{"compound": "orthorhombic Cs2SnBr3I3", "space_group": "Fmm2", "method": "PBE", "electron band mass [m_0]": 0.35}
{"compound": "rhombohedral SnGe3", "space_group": "R3m", "method": "SevenNet-0 (machine-learned potential)", "mean atomic volume [Å3/atom]": 26.9}
{"compound": "La2C2IBr", "system": "neutral La vacancy (5-fold site) in a sheet, 24-atom cell", "method": "PBEsol", "thickness between the outermost atoms [Å]": 7.216, "mean radial shift ⟨Δr⟩ of the defect's first neighbours (negative if inward) [Å]": 0.195, "displacement d_max of the most displaced host atom [Å]": 0.300}
{"compound": "LaTe3", "system": "point defect v_Te^× (4-fold site) in a sheet, 32 atoms per supercell", "method": "r2SCAN", "density of states within about 0.4 eV of the Fermi energy [states/eV per atom]": 0.500}